r2SCANh run on CuPt-ordered In0.5Al0.5P (R3m) finished: formation energy = -0.56 eV per atom